Simulation summary

Calculations on orthorhombic Ga₅Rh₃Ca₂ (Ibam) with r2SCAN meta-GGA yield an interband imaginary permittivity ε″ at 3 eV of 10 and an interband imaginary permittivity ε″ at 5 eV of 6.7.
With r2SCAN meta-GGA, we obtain for CoMnO3 (R-3) a mean Co spin moment together with the spin it induces in its surroundings of 2.89 Bohr magnetons and a mean Mn spin moment together with the spin it induces in its surroundings of 2.89 Bohr magnetons.